First-principles data

vacuum-separated Hf₀.₅Zr₀.₅O₂ (-111) slab containing 2 cation layers and constructed from the monoclinic structure (space group P21/c), alternating Hf/Zr atomic layers, clean surfaces / HSE06 on r2SCAN+rVV10 geometries (remark: not checked against measurements; the k-mesh can miss a band edge) / depth of the bulk conduction band minimum below the higher of the two surface vacuum levels 2.40 eV / bulk-based EA of the surface with the lower E_vac 2.34 eV
freestanding anatase-phase (I41/amd) TiO₂ nanosheet with (101) faces and 5 cation layers, pristine surface / one-shot HSE06 on r2SCAN+rVV10 orbitals and geometries (remark: not checked against measurements; one-shot gaps come out too wide in this compound; the k-mesh can miss a band edge) / electron affinity averaged over both surfaces 4.24 eV / computed E_gap (counting any surface states) 4.16 eV
a free-standing (100) film of 6 cation layers cut from antipolar orthorhombic (Pbca) HfO2, indexed on a 10.0 × 5.2 × 5.0 Å cell, 1×2 cell, bare / r2SCAN+rVV10 (remark: not checked against measurements; the k-mesh can miss a band edge) / electron affinity E_vac − E_C (bulk E_C, avg. of both faces) 3.04 eV
T-phase (P42/nmc) ZrO₂ (001) film with 4 layers of metal ions and vacuum on both sides, indexing cell: 3.6 × 3.6 × 5.2 Å, adsorbates: none / HSE06 on r2SCAN+rVV10 geometries (remark: not checked against measurements; the k-mesh can miss a band edge) / electron affinity E_vac − E_C (bulk E_C, avg. of both faces) 3.02 eV
5-cation-layer rutile (P42/mnm) SnO₂(110) slab in vacuum, pristine surface / one-shot HSE06 on r2SCAN+rVV10 orbitals and geometries (remark: not checked against measurements; a one-shot gap may be too wide; the k-mesh can miss a band edge) / electron affinity E_vac − E_C (bulk E_C, avg. of both faces) 6.21 eV